When a substitutional Au impurity at the Ru site in orthorhombic CaGa3Ru2 (Cmcm) (1 out of 8) is calculated with r2SCAN, the density of states within about 0.4 eV of the Fermi level is 0.512 states/eV per atom. When a substitutional Mn impurity at the Cu site (site 1 of 4) in trigonal Cu7PdPt4 (P-3m1) (doped with 14.3% manganese) is calculated with r2SCAN-L, the density of states within about 0.4 eV of the Fermi level is 0.494 states/eV per atom, the spin polarisation near the Fermi level is -8.55 %, the net spin moment of the cell is 4.228 μB and the largest spin moment on one atom is 3.709 μB. When HgP2 (P-3m1) is calculated with r2SCAN+D3(BJ), the density of states within about 0.4 eV of the Fermi level is 0.047 states/eV per atom. We ran HSE06 on a substitutional Lu impurity at the Sc site in hexagonal Mg2Pd3Sc3 (P6_3/mcm) (1 out of 12) and found that its density of states within about 0.4 eV of the Fermi level is 0.602 states/eV per atom.